DFT results

CH4 [I-43m], at 1.5 GPa; r²SCAN+D4 (remark: doubtful: the pseudopotential, basis or grid may have caused an error); V/N 7 Å³ per atom
Ca<sub>3</sub>Mg [P-6m2]; LDA (VWN); electronic DOS in a window of about ±0.2 eV centered on the Fermi energy 1.286 states/eV per atom
VMo<sub>2</sub>S<sub>5</sub>Se [P3m1]; HSE06+D3(BJ); E<sub>form</sub> -1.0 eV/atom
Ge2SnTe2S2 [Cm]; HSE; E<sub>form</sub> -0.1 eV/atom